- RuAl (Pm-3m), in uniaxial strain normal to (110), lateral lattice held: r2SCAN (remark: run without spin, though a magnetic state lies lower at the highest stress; past the first instability in r2SCAN) length of the most stretched Ru–Al bond at 18% tensile strain 2.900 Å, length of the most stretched Ru–Al bond at 21% tensile strain 2.954 Å, length of the most stretched Ru–Al bond at 24% tensile strain 3.009 Å, length of the most stretched Ru–Al bond at 27% tensile strain 3.064 Å, length of the most stretched Ru–Al bond at 30% tensile strain 3.119 Å, length of the most stretched Ru–Al bond at 33% tensile strain 3.175 Å